Compound; System; Theory; Remark; Result
amorphous organosilicate dielectric (SiCOH) averaging 0.33 methyl groups per silicon atom (simulated as Si30C10O55H30); reaction Si-O + H2S → Si-SH + H-O of one molecule with one Si-O bond, at one 1.63 Å bond picked for a low transition state, with the attacked Si bonded to 4 O, and the leaving O to 2 Si at an angle of 126° to the bond; PBE0-D3(BJ) on r2SCAN+rVV10 geometries; "not checked against measurements; the glass is a bond-switching model"; ΔE(free molecule + empty glass → pre-reaction complex) -0.48 eV
monoclinic HfO2; C_O-Mg_Hf, charge -1, spin 1/2, on the O site with 3 Hf at a mean 2.08 Å, about C1 symmetry, nucleus: C with 1 O at 1.39 Å, 2 Hf at 2.21 to 2.47 Å and 1 Mg at 2.34 Å, part of the defect and with the most spin; r2SCAN on HSE06 geometries; this charge is never the stable one; atomic spin population (Voronoi partitioning) 0.646 electrons
amorphous SiO2 after drying, with 1.4 free OH/nm² and exposed, strained Si centers; "C atom (bonded to H and 2 C; one of 5 alike) of intact adsorbed benzaldehyde, coverage 0.69 per nm²"; r2SCAN ΔSCF on r2SCAN+rVV10 geometries; "not checked against measurements; one small patch, and a learned potential made the glass; the surface is metastable, as it has a lower form; at best metastable, as a reacted form is lower"; initial-state part of the C 1s shift (relative to C bonded to H and 2 C in gaseous benzaldehyde, a mean over 5 such atoms) 1.34 eV
slab model of the antipolar orthorhombic Pbca ZrO2 (001) surface (free-standing, 6 cation layers); indexed on a 10.1 × 5.3 × 5.1 Å cell, with 2 HF taken up on each face per 53 Å² cell; LDA on r2SCAN+rVV10 geometries; "not checked against measurements; the bare film is only metastable"; adsorption energy per HF relative to the bare film (negative if favorable) -2.863 eV
h-BN; N_B center, net spin 0 μB at charge 0 and 1 μB at charge -1; HSE; "a lower electronic state was found; the same atoms are lower as another defect; from an extrapolated curve; such values missed their lab check"; energy released on relaxing charge state -1 from the equilibrium geometry of charge state 0 to its own 2.09 eV
amorphous In-Ga-Zn oxide (In:Ga:Zn = 3:2:1); "O atom (of a hydroxyl; neighbours In at 2.14 Å (which has 5 O), In at 2.20 Å (6 O); H at 1.001 Å; 1.0 Å from the defect) at interstitial H (charge -1; as a hydroxyl; nearest metals Ga at 2.3 Å, In at 2.3 Å, In at 2.6 Å, In at 2.9 Å and Ga at 2.9 Å)"; LAK ΔSCF on r2SCAN geometries; "a learned potential made the glass; it may ionize in a larger cell; metals trap two of the electrons, and in HSE06 such forms are almost never as stable as charge +1; without the cell's charged background, about 0.2 eV higher per unit of positive charge"; ΔBE(O 1s) relative to the O mean in the defect-free film 0.51 eV
Zn-doped GaAlAs2 (P-4m2, 1.4×10²¹ cm⁻³, 12.5% of Ga sites substituted); ordered alloy, periodic array of neutral dopants, at the undoped r2SCAN lattice, no spin-orbit coupling; HSE06 on r2SCAN geometries; not checked against measurements; "rigid-band Fermi energy measured downward from the valence band edge of the dopant-free host at matched hole density 0.292 eV; DOS(E_F) of the pristine host under equivalent rigid-band hole doping 7.4e+21 per eV per cm³"
In-Ga-Zn oxide (amorphous, 4:1:1 metal atomic ratio); In atom (bonded to 6 O at 2.10 to 2.40 Å), defect-free, quenched sample 5; r²SCAN; "such values missed their lab check, which had only other elements; a learned potential made the glass"; "¹¹⁵In NMR quadrupolar coupling parameter C_Q -114 MHz; electric-field-gradient (EFG) asymmetry η 0.64"